Crystal & Symmetry & Case & Functional & Remark & Result \\
\hline
(-111) face of β-ZrF$_{4}$ & - & reaction Zr* + 4 F* + SiCl4(g) → Zr vacancy + ZrF3Cl(g) + SiFCl3(g) at a top Zr atom (originally bonded to 6 F), 1.80 nm² surface cell & r2SCAN+rVV10 & this method missed its lab check on which materials etch & net reaction energy per atom removed 2.40 eV \\
AlN (aluminum nitride) & P6$_{3}$mc & periodically ordered alloy containing 1 Sb_N per 8 N lattice sites, hexagonal wurtzite, P3m1-symmetric Al$_{8}$N$_{7}$Sb cell with no net charge, stretched along [0001], free of lateral and shear stress & DFT (r2SCAN) & - & length of the most stretched Al–N bond at 0% tensile strain 1.990 Å; length of the most stretched Al–N bond at 1% tensile strain 2.007 Å; length of the most stretched Al–N bond at 2.5% tensile strain 2.034 Å; length of the most stretched Al–N bond at 5% tensile strain 2.097 Å; length of the most stretched Al–N bond at 7.5% tensile strain 2.191 Å; length of the most stretched Al–N bond at 8.8% tensile strain 2.278 Å \\
Ru in place of one Ir atom 0.8 Å below the Si-terminated IrSi(011) surface & - & axes b < a < c & r2SCAN+rVV10 on rescaled rev-vdW-DF2 geometries & the same calculation in rev-vdW-DF2 missed its lab check on pure metals & energy to replace one iridium atom with ruthenium using the elemental solids as reservoirs 0.51 eV; impurity segregation energy, E(this site) − E(same site type 3.5 Å deep) 0.13 eV \\
zinc-blende gallium phosphide & F-43m & H replacing P ($\mathrm{H_{P}}$), 1×10²⁰ cm⁻³ defects in the +2 charge state, H displaced from the lattice site on relaxation, without phonon–carrier scattering & HSE06 (partly with r2SCAN force constants) + T-matrix and Boltzmann transport & the same calculation in r2SCAN missed its lab check on dopants that give free carriers; rough, as an atom is too loosely held to be harmonic & avg. phonon-defect scattering rate (ΔM only, f = 0.5 THz) 0.0016 ns⁻¹; avg. phonon-defect scattering rate (ΔM only, f = 1 THz) 0.026 ns⁻¹; avg. phonon-defect scattering rate (ΔM only, f = 1.5 THz) 0.14 ns⁻¹; avg. phonon-defect scattering rate (ΔM only, f = 2 THz) 0.51 ns⁻¹; avg. phonon-defect scattering rate (ΔM only, f = 3 THz) 4.5 ns⁻¹ \\
amorphous HfO$_{2}$ with 6.7 OH/nm² & - & reaction Hf(NMe2)4 → HfC8H24N4(H)* (in which the surface's O-H bond parts, with what it took from the surface in brackets; Hf(NMe2)4 = tetrakis(dimethylamido)hafnium) at a full inhibitor layer of pivalic acid (bound by tBuCOOH + OH* → C5H9O2* + H2O; 3.3 per nm²), 1.19 nm² supercell, gas pressure 10 Pa & transition-state theory on ωB97M-V//r2SCAN+rVV10 & not checked against measurements; a product has no bond to the surface, and might desorb; an unconfirmed saddle; one patch of a glass that a learned potential made; the product can fall back, so it assumes a further step that takes 1 s; with estimated vibrations & log10 of the net turnover frequency in s⁻¹ at 150 °C, neglecting competing reactions -26.9; log10 of the net turnover frequency in s⁻¹ at 250 °C, neglecting competing reactions -25.8; log10 of the net turnover frequency in s⁻¹ at 350 °C, neglecting competing reactions -25.0 \\
zircon-type hafnium silicate & - & N replacing O ($\mathrm{N_{O}}$), charge +3, spin 1, about C1 symmetry, nucleus: Hf with 8 O at 2.00 to 2.68 Å, 3.66 Å from the atom with the most spin & r2SCAN on HSE06 geometries & this charge is never the stable one; a lower, rearranged state exists; the isotropic part lacks core polarization & isotropic hyperfine coupling constant of ¹⁷⁷Hf 1.85 MHz; ¹⁷⁷Hf anisotropic hyperfine parameter b (A∥ = a + 2b) 0.49 MHz \\
4H-silicon carbide & P6$_{3}$mc & Zr replacing Si ($\mathrm{Zr_{Si}}$), ground-state configuration in each charge state & hybrid DFT (HSE06) & not checked against measurements & change in defect formation energy at -1.5% volumetric strain under hydrostatic deformation, charge state 0 233 meV; change in defect formation energy at +1.5% volumetric strain under hydrostatic deformation, charge state 0 -227 meV; E$_{form}$(ε$_{biax}$ = -2%) − E$_{form}$(ε$_{biax}$ = 0), (001) plane, q = 0 635 meV; E$_{form}$(ε$_{biax}$ = +2%) − E$_{form}$(ε$_{biax}$ = 0), (001) plane, q = 0 -659 meV; strain-induced shift in formation energy for charge state q = 0, uniaxial stress along [100], ε = -1% 123 meV; strain-induced shift in formation energy for charge state q = 0, uniaxial stress along [100], ε = +1% -133 meV \\
interstitial O in amorphous In-Ga-Zn oxide (In:Ga:Zn = 2:1:1) & - & at a site where it rests at charge 0 as a peroxide ion, with O bonded to In at 2.25 Å, In at 2.38 Å, In at 2.43 Å, and O bonded to In at 2.27 Å, Ga at 2.34 Å, In at 2.47 Å & hybrid DFT (HSE06) & a learned potential made the glass; not checked against measurements, and a related check on crystals missed; a single hole may be bound too weakly; one site in one model; includes a lasting rearrangement of the glass & effective correlation energy U_eff -0.48 eV \\
InGaZnO4 & P2/m & Hf on In's site next to interstitial O, with its cations ordered, in its lowest form at each charge & hybrid DFT (HSE06) & its two charges lie on unlike sites or axes; not checked against measurements & CTL (+1/-1) referenced to the valence band edge, cell volume changed hydrostatically by -1.5% 2.446 eV; CTL (+1/-1) referenced to the valence band edge, cell volume changed hydrostatically by +1.5% 2.565 eV; CTL (+1/-1) referenced to the valence band edge, -2% in-plane biaxial strain on (001) 2.658 eV; CTL (+1/-1) referenced to the valence band edge, +2% in-plane biaxial strain on (001) 2.328 eV; Fermi level above E$_{V}$ at which the stable charge state changes between +1 and -1, at -1% strain under uniaxial stress along [100] 2.494 eV; Fermi level above E$_{V}$ at which the stable charge state changes between +1 and -1, at +1% strain under uniaxial stress along [100] 2.521 eV \\
isolated neutral Rb–Nb diatomic system & - & b = 0 trajectory on the lowest electronic state found, as a function of relative translational energy & scalar-relativistic ωB97M-V & not checked against measurements & distance of closest approach at 1000 eV 0.642 Å; distance of closest approach at 3000 eV 0.4613 Å \\
gas-phase abstraction from CoCl$_{2}$ by atomic hydrogen to form CoCl and HCl & - & - & transition-state theory with Eckart tunneling on ωB97M-V//ωB97X-D3(BJ) & not checked against measurements; in ωB97M-V at 300 °C it's limited by collisions, so only an upper bound; overstated, as the saddle lies below the reactants & log10 of the per-collision reaction probability at 100 °C in the high-pressure limit 0.0; log10 of the per-collision reaction probability at 200 °C in the high-pressure limit 0.0; log10 of the per-collision reaction probability at 300 °C in the high-pressure limit 0.0; log10 of the per-collision reaction probability at 400 °C in the high-pressure limit 0.0 \\
indium gallium oxide (amorphous, 3 In per 1 Ga) & - & O atom (bonded to 3 In and 1 Ga at 2.08 to 2.14 Å), non-defective cell, melt-quench realization 2 & r2SCAN with semicore states & such values missed their lab check; a learned potential made the glass & ¹⁷O quadrupolar coupling constant C_Q -2.10 MHz \\
reaction Ru(cymene)(chd)* → Ru(cyclo[C(C(CH3)2)CHCHC(CH3)CHCH])(chd)* + H* on Ru(0001) precovered with 3.8 NH per nm² & - & 1.59 nm² cell, chd: 1,3-cyclohexadiene, cymene: p-cymene & harmonic transition-state theory on optB88-vdW//rev-vdW-DF2 & the same calculation in rev-vdW-DF2 missed its lab check on clean surfaces' barriers; the barrier may be too high, as the path starts above the reactants' lowest state; any barrier to entering the layer is left out; may be too fast, as any rise to the separated fragments isn't counted & base-10 logarithm of the reaction probability per incident gas molecule at 300 °C, if not blocked by the layer -0.4 \\
amorphous 1:1:4 indium-gallium-zinc oxide & - & Zn atom (bonded to 4 O; 2.55 Å from the defect) at interstitial H (charge -1; as a hydroxyl; nearest metals Zn at 2.5 Å, In at 2.5 Å, Zn at 2.6 Å, Zn at 2.6 Å and In at 2.7 Å) & LAK on r2SCAN geometries & such values missed their lab check; a learned potential made the glass; it may ionize in a larger cell; metals trap two of the electrons, and in HSE06 such forms are almost never as stable as charge +1; includes a lasting rearrangement of the glass & ⁶⁷Zn quadrupole coupling C_Q (eQV_zz/h) 14.4 MHz \\
Ti–O bond cleavage in Ti(OH)$_{3}$-OTi(OH)$_{3}$ (a cluster model of TiO$_{2}$) by aqueous NH$_{2}$OH attacking through its O atom & - & extra explicit H2O: 3, etchant: 1 mol/L, pathway: direct, no adduct & PBE0-D3(BJ)/SMD//B3LYP-D4 & this method missed its lab check; in ωB97M-V/SMD it lies below a neighboring minimum, so is no barrier from that side; includes the metal's uptake of water; the metal may hold too few waters; forms with a further bridge, which can be much lower, were left out & Gibbs energy of the transition state relative to the separated reactants (Ti-O forms and Ti-O breaks, 25 °C) 29.0 kJ/mol \\
bare RuAl(110) & - & Co atom (in C10H8Co; bonded to 10 C, and to Ru of the surface) of reacted CoCp2 (split into C10H8Co (on Ru) and 2 × H (on Ru)), coverage 1.00 per nm² & r2SCAN on r2SCAN+rVV10 geometries & other products may be lower & Q$_{Bader}$ of Co (ground state) 0.69 e; Bader atomic charge q(Co) in the core-hole final state, hole charge counted 0.54 e; extra electrons in the adsorbate's Bader volumes with the core hole relative to the ground state (overestimate of charge transfer) 1.00 \\
wurtzite AlN with Mg on 16.7% of the cation sites and Ti on 16.7% of the cation sites & - & (0001) film at +3% biaxial strain, one quasi-random Al32Mg8Ti8N48 cell & DFT (PBEsol) & not checked against measurements & ε$_{11}$^S (static, ⊥ c) 10.52; static dielectric tensor component ε$_{33}$ at fixed strain 15.17 \\
Ge(100)-(2×1), with one H on each dimer atom & - & etch step (*Ge)2(*GeH)GeH + H2O(g) → (*Ge)2GeH(OH) + *GeH2 (H2O breaking the Ge-Ge dimer bond), 1.28 nm² cell & HSE06-D3(BJ)//r2SCAN+rVV10 & not checked against measurements & energy of adsorption before reaction (negative = favourable) -0.18 eV; product energy relative to the separated reactants 0.12 eV \\
indium and niobium co-doped HfO$_{2}$, monoclinic P21/c polymorph, 3.12% and 3.12% of cation sites respectively & - & no applied stress, one SQS realization with cell contents Hf$_{30}$InNbO$_{64}$ & DFT (r2SCAN) & - & average clamped static dielectric constant 18.1; smallest principal component of the clamped static dielectric tensor 14.8; intermediate principal clamped static permittivity ε^S 18.8; highest principal static k value at fixed strain 20.6 \\
ZnEt2 adsorbed on bare C54-TiSi2(001) & - & adsorbed without dissociation, 0.64/nm² & r2SCAN+rVV10 & the thin slab distorts; the surface is metastable, as it has a lower form & net QTAIM charge of the adsorbate -0.46 e; change in work function on adsorption (ΔΦ) -0.13 eV \\
Si(100)-(2×1), with one H on each dimer atom & - & etch step (*Si)2(*SiH)SiH + HCl(g) → (*Si)2SiHCl + *SiH2 (HCl breaking the Si-Si dimer bond; biaxially strained by +2%), 1.23 nm² cell & HSE06-D3(BJ)//r2SCAN+rVV10 with a ωB97M-V cluster correction & not checked against measurements & energy of adsorption before reaction (negative = favourable) -0.14 eV; product energy relative to the separated reactants -1.06 eV \\
an O vacancy near the interface of amorphous HfO2 on amorphous InGaZn4O7 & - & 2.9 Å into the amorphous InGaZn4O7 from interface 2, total charge +2, reaction: H in the O vacancy + H on a nearby anion → the vacancy + H2 & DFT (r2SCAN) & one path at one site in one model; the reactants have a lower arrangement; only H's modes are counted; not checked against measurements & ZPE(TS) − ZPE(initial state), H isotope -0.131 eV; ZPE correction to the forward barrier (D) -0.093 eV; zero-point contribution to the barrier of the back reaction with hydrogen -0.032 eV; zero-point energy correction to the reverse barrier for deuterium -0.023 eV; ΔZPE of reaction for H -0.099 eV; ZPE correction to the reaction energy (D) -0.070 eV \\
amorphous In-Ga oxide (In:Ga = 1:5) & - & O atom (bonded to 3 Ga; 3.16 Å from the defect) at interstitial H (charge +1; as a hydroxyl; nearest metals Ga at 2.3 Å, Ga at 2.4 Å, Ga at 2.5 Å, Ga at 2.8 Å and Ga at 3.4 Å) & LAK on r2SCAN geometries & such values missed their lab check; a learned potential made the glass; includes a lasting rearrangement of the glass & ¹⁷O quadrupolar coupling constant C_Q 5.55 MHz \\
β-Si$_{3}$N$_{4}$ (0001) surface without adsorbates & - & Zn atom (in C2H5Zn; bonded to C, and to 3 N and Si of the surface) of reacted ZnEt2 (split into C2H5Zn (on N and Si) and C2H5 (on Si)), adsorbate coverage of 0.67 per nm² & HSE06 ΔSCF on r2SCAN+rVV10 geometries & not checked against measurements; the surface is metastable, as it has a lower form; other products may be lower; less sure, as electrons probably drifted into a level that the hole pulls down & core-level Zn 2p3/2 binding-energy shift (relative to Zn bonded to 2 C in gaseous ZnEt2) 0.29 eV \\